First-principles data

According to r²SCAN, rhombohedral ScHfN2 (R-3m) (remark: without LO-TO splitting) has a highest zone-center phonon frequency of 593 cm⁻¹.
At the HSE06 level, tetragonal TiGeO4 (I-4m2) (remark: without LO-TO splitting) shows a highest zone-center phonon frequency of 769 cm⁻¹.
At the PET-MAD-S 1.6 (machine-learned potential) level, ottemannite (Sn2S3) (Pnma) (remark: without LO-TO splitting) shows a highest zone-center phonon frequency of 323 cm⁻¹.
At the HSE06 level, monoclinic K2CdGeS4 (C2) (keeping the K2CdSnS4 lattice) (remark: without LO-TO splitting) shows a highest zone-center phonon frequency of 377 cm⁻¹.
According to LDA, MgOBr (C2/m) (remark: without LO-TO splitting) has a highest zone-center phonon frequency of 926 cm⁻¹.
According to PET-OMAD-S (machine-learned potential), GaAl7N4As4 (R3m) (remark: without LO-TO splitting) has a highest zone-center phonon frequency of 715 cm⁻¹.
At the PET-OMat-S (machine-learned potential) level, rhombohedral Sc4Au3In (R-3m) ((10-10) plane strained biaxially by +2%) (remark: without LO-TO splitting) shows a highest zone-center phonon frequency of 208 cm⁻¹.
According to r²SCAN, orthorhombic BaAl2S4 (Cccm) (remark: without LO-TO splitting) has a highest zone-center phonon frequency of 520 cm⁻¹.
According to r²SCAN, hexagonal Mn3Ge (P63/mmc) (+0.8% biaxial strain in the (0001) plane) (remark: without LO-TO splitting) has a highest zone-center phonon frequency of 266 cm⁻¹.
At the PBEsol level, rhombohedral In4AlN5 (R3m) (-3% uniaxial strain parallel to [1-100]) (remark: without LO-TO splitting) shows a highest zone-center phonon frequency of 742 cm⁻¹.
At the PET-MAD-S 1.6 (machine-learned potential) level, rhombohedral MgSrF2 (R-3m) (remark: without LO-TO splitting) shows a highest zone-center phonon frequency of 356 cm⁻¹.
At the r²SCAN level, orthorhombic In3Sn (Pmmn) (remark: doubtful; without LO-TO splitting) shows a highest zone-center phonon frequency of 105 cm⁻¹.